Task: estimate the r2SCAN result for GaIr₄La₂Sn₃ [P4̄m2].
Answer: D(EF) 0.64 per eV per atom

Q: What does r2SCAN give for CoHfSc₂ [Pnma]?
A: The volume is 19.9 A^3/atom.

Q: What does r2SCAN give for Sr2Au6GaSi [R-3m]?
A: The imaginary part of the interband dielectric function at 0.5 eV is 56, the imaginary part of the interband dielectric function at 0.75 eV is 43, the imaginary part of the interband dielectric function at 1 eV is 33, the imaginary part of the interband dielectric function at 1.25 eV is 24, the imaginary part of the interband dielectric function at 1.5 eV is 21 and the imaginary part of the interband dielectric function at 2 eV is 13.

Q: What does r²SCAN+rVV10 give for As₂In₂Sr [P2/m]?
A: The number of electrons in occupied 5s states per In atom is 1.1, the mean energy of the filled indium 5s states measured from the valence band edge is -5.72 eV, the number of electrons in occupied 5p states per In atom is 1.8, the number of electrons in occupied 4s states per As atom is 1.6, the mean energy of the filled arsenic 4s states measured from the valence band edge is -10.66 eV and the number of electrons in occupied 4p states per As atom is 4.1.

Task: estimate the r2SCAN result for Ca2MnN3 [C2/c].
Answer: electron effective mass m* 1.60 mₑ

Task: estimate the r2SCAN result for Ba2CuAgAu6 [C2/m].
Answer: bare plasma frequency ωpl 2.94 eV, Fermi velocity vF (rms) 4.99 ×10⁵ m/s, ρ0λ product 32.0 ×10⁻¹⁶ Ω m², smallest principal plasma frequency 2.03 eV, ħω_p (max) 3.88 eV and ρ × λ (best axis) 20.5 ×10⁻¹⁶ Ω m²

Q: What does r2SCAN give for Au₃Zr₂ [P4/nmm]?
A: The net spin magnetic moment including spin–orbit interaction is 0.12 μB per formula unit.

Q: What does r2SCAN give for MoIrGa [I4mm]?
A: The average QTAIM atomic volume of Mo is 14.0 Å³, the average QTAIM atomic volume of Ir is 17.4 Å³ and the average QTAIM atomic volume of Ga is 12.1 Å³.